* ZrHfAsP (P-6m2): r2SCAN incompressibility 140 GPa
* Ga6PdCa2 (P-3m1): r2SCAN incompressibility 70 GPa
* Nb3Ti3GeSi2 (P-62m): r2SCAN incompressibility 174 GPa
* o-Ni4B3: r2SCAN incompressibility 277 GPa
* InAu4Mg3 (P4/mmm): r2SCAN incompressibility 95 GPa
* Hf2ZrRh (P4/mmm): r2SCAN incompressibility 129 GPa
* Ca2Sc2Sn2O (I4/mmm): r2SCAN incompressibility 64 GPa
* Mn(SO2)2(AsF6)2 (Fdd2): r²SCAN+U incompressibility 12 GPa